Calculated properties

monoclinic Ag₂Au₆GeSb in C2, #5 was studied in PBEsol, where its ⟨dNN⟩ (Ge site, 12-fold coordination) equals 2.913 Å.